1. reaction Pt(MeCp)(CH3)3(g) + 9 (CH3)2NNH2(g) → Pt(s) + 9 CH3NCH2(g) + 9 HCN(g) + 17 H2(g): rev-vdW-DF2 (remark: this method missed its lab check, putting depositions too far uphill) electronic energy of reaction 16.55 eV, Δ_rG at 200 °C, p_i = 1 bar for every gas -5.04 eV, Δ_rG at 300 °C, p_i = 1 bar for every gas -8.56 eV, Δ_rG at 400 °C, p_i = 1 bar for every gas -12.13 eV
2. reaction 3 MoO2Cl2(g) + 2 (CH3)2NNH2(g) → Mo(s) + 2 MoOCl3(g) + 4 CO(g) + 8 H2(g) + 2 N2(g): optB88-vdW//rev-vdW-DF2 (remark: this method missed its lab check, putting depositions too far uphill) electronic energy of reaction 7.88 eV, Δ_rG at 200 °C, p_i = 1 bar for every gas -1.34 eV, Δ_rG at 300 °C, p_i = 1 bar for every gas -2.86 eV, Δ_rG at 400 °C, p_i = 1 bar for every gas -4.40 eV